First-principles data

Calculations on CsRbAl2S4 in C2 with DFT-HSE06 yield a calculated energy band gap of 4.40 eV.
Calculations on Al3P2As in Imm2, no. 44 (biaxial ε∥ = -0.8%, (001) plane) with DFT-r2SCAN yield a strain energy of 1.161 meV/atom and a half-trace of the in-plane stress tensor (compression negative) of -1.095 GPa.
With DFT-PBEsol, we obtain for RuZn3 in Pmmm, no. 47 a N(E) within ~0.2 eV of EF of 0.708 states/eV per atom, a mean magnitude of the group velocity on the Fermi surface of 3.990 10⁵ m/s, a GH of 27.68 GPa, an E_Hill of 78.07 GPa, an orientationally averaged unscreened plasma frequency of 5.660 eV and a product of resistivity and electron mean free path, averaged over directions of 8.406 10⁻¹⁶ Ω m².
Calculations on In3Ga2Al2P7 in R3m, no. 160 with DFT-PBEsol yield a transverse sound velocity vt of the polycrystalline aggregate of 3.163 km s⁻¹ and a Debye temperature ΘD from the average sound velocity of 372.1 K.
With DFT-PBEsol, we obtain for NbIrSi2 in Pmc21 a formation enthalpy of -0.47 eV per atom.
Calculations on Mg2HgZnTeSe3 in Pmm2 with mBEEF yield a harmonic mean of the directional hole effective masses of 0.348 m_e and a ΔE_mix vs. Pmm2 Mg2HgZnTe4 and Pmm2 Mg2HgZnSe4 of 19.46 meV/atom.
Calculations on GeSe2 in P63mc, no. 186 (biaxial ε∥ = -4.5%, (0001) plane) with r2SCAN+rVV10 yield a mean atomic volume of 21.5 Å3/atom.
With optB88-vdW, we obtain for IrRhAl4 in C2/m, no. 12 a mean atomic volume of 14.3 Å3/atom.